PtSTe on PtTe2 by r2SCAN+rVV10 → adhesion energy 14.8 meV/Å^2, separation between the two sheets 3.76 Å, interface dipole -0.118 eV
Sr2GaSbO6 [I4/m] by r2SCAN meta-GGA → net magnetization 0.00 Bohr magnetons per atom
Al contact to InGaAs<sub>2</sub>(110) by r2SCAN meta-GGA → interfacial energy γ 0.422 J/m²
CoFe<sub>3</sub>Si<sub>8</sub> [C2/m] by r2SCAN meta-GGA → cell volume per atom 12.4 A^3/atom
monoclinic HfZrO<sub>4</sub>(001) [ferroelectric hafnia (100)]/tetragonal Sr<sub>4</sub>As<sub>2</sub>O(001) by r2SCAN+rVV10 → work of separation W<sub>sep</sub> 1.28 J/m², minimum atom–atom distance between film and substrate 2.50 Å, interface dipole 1.54 eV
Cr(110) on MgF2(101) (rutile structure) by r2SCAN+rVV10 with HSE06 band edges → barrier height Φ<sub>Bn</sub> 2.85 eV
film of α-Pt<sub>2</sub>Si(100) on hexagonal Si<sub>3</sub>N<sub>4</sub>(10-10) by r2SCAN+rVV10 with HSE06 band edges (remark: this method failed a lab check: a barrier's change between two metals on one substrate) → barrier height Φ<sub>Bn</sub> 4.52 eV, barrier height Φ<sub>Bp</sub> 1.27 eV
tetragonal Ni<sub>3</sub>P(101)/hexagonal HfB<sub>2</sub>(10-11) by r2SCAN+rVV10 → work of separation W<sub>sep</sub> 4.06 J/m², minimum atom–atom distance between film and substrate 2.00 Å, work function difference (Ni<sub>3</sub>P minus HfB<sub>2</sub>) 0.675 eV
film of body-centered tetragonal In(101) on antifluorite K<sub>2</sub>S(111) by r2SCAN+rVV10 with HSE06 band edges (remark: this method failed a lab check: a barrier's change between two metals on one substrate) → barrier height Φ<sub>Bn</sub> 0.655 eV, barrier height Φ<sub>Bp</sub> 2.70 eV
film of cubic Laves phase YPt<sub>2</sub>(110) on cubic Li<sub>3</sub>Sb(110), fit 3 by r2SCAN+rVV10 with HSE06 band edges (remark: this method failed a lab check: a barrier's change between two metals on one substrate) → barrier height Φ<sub>Bn</sub> 0.722 eV, barrier height Φ<sub>Bp</sub> 0.307 eV
(0001)-oriented BCoRe<sub>2</sub>Si<sub>2</sub>Ta<sub>3</sub> surface [P-62m] by r2SCAN meta-GGA → γ<sub>surf</sub> 2.51 J/m²
Fm-3m BaSe(100) on P21/c Ag2SiS3(001) by r2SCAN+rVV10 with HSE06 band edges → VBM of BaSe relative to Ag<sub>2</sub>SiS<sub>3</sub> -0.433 eV, CBM of BaSe relative to Ag<sub>2</sub>SiS<sub>3</sub> -0.273 eV
orthorhombic Ag<sub>2</sub>GeS<sub>3</sub>(100) with a rhombohedral Bi<sub>2</sub>Se<sub>3</sub>(0001) overlayer by r2SCAN+rVV10 with HSE06 band edges → VBM of Bi<sub>2</sub>Se<sub>3</sub> relative to Ag<sub>2</sub>GeS<sub>3</sub> 0.192 eV, CBM of Bi<sub>2</sub>Se<sub>3</sub> relative to Ag<sub>2</sub>GeS<sub>3</sub> -1.21 eV
Fm-3m CaSe(100) on P4/nmm BaHfN2(001), fit 2 by r2SCAN+rVV10 with HSE06 band edges → VBM of CaSe relative to BaHfN<sub>2</sub> -1.52 eV, CBM of CaSe relative to BaHfN<sub>2</sub> -0.819 eV
L12 NbRh<sub>3</sub>(100)/cubic CaS(100) by r2SCAN+rVV10 (remark: this method failed a lab check: work of separation) → work of separation W<sub>sep</sub> 1.78 J/m²
Bi2GeO5 [Cmc21] by r2SCAN meta-GGA → modulus of elasticity in shear 45 GPa, E 110 GPa
MgO<sub>4</sub>V<sub>3</sub> [P-4m2] by r2SCAN meta-GGA → modulus of elasticity in shear 97 GPa, E 248 GPa
fcc Pt(111)/cubic RbI(110), fit 4 by r2SCAN+rVV10 → minimum atom–atom distance between film and substrate 2.67 Å, interface dipole 2.12 eV
Ir(001) on a HfO<sub>2</sub>(001) (baddeleyite structure) substrate by r2SCAN+rVV10 → separation between the metal and substrate slabs 1.49 Å
Fm-3m BaO(100) on F-43m GaP(110), fit 2 by r2SCAN+rVV10 → work of separation W<sub>sep</sub> 0.640 J/m², minimum atom–atom distance between film and substrate 1.85 Å, interface dipole -2.60 eV
In<sub>3</sub>O<sub>6</sub>Sn [R-3] by r2SCAN meta-GGA → cell volume per atom 13.5 A^3/atom
ZnTe/InP heterostructure grown on InAs<sub>0.3125</sub>P<sub>0.6875</sub>(110) by HSE06 with spin–orbit coupling (remark: this method failed a lab check: barrier for electrons) → CBM of InP relative to ZnTe -1.22 eV
cubic NaCl(100)/perovskite GdScO<sub>3</sub>(001), fit 2 by r2SCAN+rVV10 → work of separation W<sub>sep</sub> 0.605 J/m², minimum atom–atom distance between film and substrate 2.29 Å, interface dipole -1.02 eV
ferroelectric orthorhombic ZrO<sub>2</sub>(100)/orthorhombic GeAsSe(001) by r2SCAN+rVV10 → work of separation W<sub>sep</sub> 0.483 J/m², minimum atom–atom distance between film and substrate 2.94 Å, interface dipole 0.823 eV
Sb/amorphous SiO<sub>2</sub> interface by r2SCAN meta-GGA (remark: a learned potential made the glass) → Φ<sub>m</sub>,eff 4.09 eV, work function of the separated electrode 4.20 eV, ideal work of separation with unrelaxed surfaces 0.027 J/m²
Al<sub>3</sub>HfYZr<sub>7</sub> [P2<sub>1</sub>/m] by r2SCAN meta-GGA → net magnetization 0.00 Bohr magnetons per atom
film of hexagonal ZrB<sub>2</sub>(0001) on hexagonal AlN(11-20), fit 4 by r2SCAN+rVV10 with HSE06 band edges (remark: this method failed a lab check: a barrier's change between two metals on one substrate) → barrier height Φ<sub>Bn</sub> 2.32 eV, barrier height Φ<sub>Bp</sub> 3.32 eV
Ge<sub>0.875</sub>Si<sub>0.125</sub>/Si heterostructure grown on Si<sub>0.625</sub>Ge<sub>0.375</sub>(001) by HSE06 with spin–orbit coupling → CBM of Si relative to Ge0.875Si0.125 -0.565 eV, VBM of Ge0.875Si0.125 relative to Si 0.723 eV, calculated bandgap of Ge0.875Si0.125 0.717 eV, calculated bandgap of Si 0.875 eV
C<sub>4</sub>NTa<sub>5</sub> [I4/m] by r2SCAN meta-GGA → ρ 14.54 g cm⁻³, E<sub>compound</sub> − E<sub>competing</sub> phases 46 meV atom⁻¹, cohesive energy E<sub>c</sub> 8.28 eV per atom, Fermi-level density of states 0.31 per eV per atom
orthorhombic FeAl<sub>3</sub>Si<sub>2</sub>(001)/antifluorite K<sub>2</sub>Te(110) by r2SCAN+rVV10 → minimum atom–atom distance between film and substrate 2.58 Å, interface dipole 1.86 eV
TiGe<sub>2</sub> contact to ZnTe(001) by r2SCAN with HSE06 band edges (remark: this method failed a lab check: a barrier's change between two contacts on one III–V crystal; this method failed a lab check: a barrier's change between two nitrides or other such compounds on Si or Ge) → barrier height Φ<sub>Bn</sub> 1.21 eV, barrier height Φ<sub>Bp</sub> 0.753 eV
film of trigonal Ta<sub>2</sub>C(01-11) on rock-salt MgO(100) by r2SCAN+rVV10 with HSE06 band edges (remark: this method failed a lab check: a barrier's change between two metals on one substrate) → barrier height Φ<sub>Bn</sub> 3.02 eV, barrier height Φ<sub>Bp</sub> 3.67 eV